First-principles data

bare Ru(0001), C atom (bonded to 3 H and Si; one of 3 alike) of intact adsorbed SiMe3F, coverage 0.99 per nm² by PBEsol ΔSCF on r2SCAN+rVV10 geometries (remark: its lab check passed, but had no case like this; at best metastable, as a reacted form is lower) => C 1s XPS peak position on a Fermi-referenced binding-energy scale calibrated with one measured line 283.98 eV
α-quartz SiO2 (P3221), Al on Si's site, in its lowest form at each charge by DD-r2SCAN (remark: not checked against measurements) => relaxation volume of the defect with charge 0 9.2 Å^3
hydroxylated m-ZrO2(-111) slab carrying 4.5 bridging OH per nm², reaction O-H* + Hf(NMe2)4 → O-Hf(NMe2)3* + HNMe2 (Hf(NMe2)4 = tetrakis(dimethylamido)hafnium) at a full inhibitor layer of aniline (bound by aniline + OH* → C6H6N* + H2O; 2.3 per nm²), less one molecule per cell,, 1.33 nm² surface unit cell, gas-phase pressure of 10 Pa by transition-state theory on r2SCAN+rVV10 (remark: not checked against measurements; other bonds change too; with estimated vibrations) => log10(net TOF / s⁻¹) at 150 °C, without competing reactions 4.1, log10(net TOF / s⁻¹) at 250 °C, without competing reactions 4.1, log10(net TOF / s⁻¹) at 350 °C, without competing reactions 4.0
the gas-phase dissociative electron attachment e⁻ + SnH3Et → SnH2Et⁻ + H by PBE0-D3(BJ)//ωB97X-D3(BJ) (remark: not checked against measurements) => thermodynamic threshold (T = 0 K) 1.41 eV
gas-phase reaction SnMe3(iPr) → SnMe3 + iPr by a collision-limit estimate on ωB97M-V//PBE0-D3(BJ) (remark: not checked against measurements) => log10 of the upper limit to the high-pressure-limit rate constant (s⁻¹) at 200 °C -9.0, log10 of the upper limit to the high-pressure-limit rate constant (s⁻¹) at 300 °C -4.0, log10 of the upper limit to the high-pressure-limit rate constant (s⁻¹) at 400 °C -0.5
elemental silicon-I, Pt_Si, spin-polarized, total moment 1 μB at charge state +1 and 0 μB at charge state 0 by r2SCAN (remark: the spin is unsure; the carrier changes its orbital on the way; such barriers missed their lab check, and real ones can be far lower) => activation barrier for capture of a hole at charge 0, Marcus model 0.01 eV
amorphous Ga2O3, Ga atom (bonded to 5 O at 1.86 to 2.24 Å), defect-free, quenched sample 2 by r2SCAN (remark: such values missed their lab check; a learned potential made the glass) => gallium-71 quadrupolar coupling C_Q 10.3 MHz, asymmetry parameter of the nuclear quadrupole interaction 0.58
Re substituting for Hf in free-standing monolayer 1T-HfS2 by dielectric-dependent range-separated hybrid r2SCAN (remark: the defect holds the carrier little better than the perfect sheet does; a charge is only barely stable; such values missed their lab check) => (2+/1+) defect level above the top of the valence band 0.18 eV, (2+/1+) defect level below the bottom of the conduction band 2.87 eV, ε(+2/+1) vs. vacuum -7.31 eV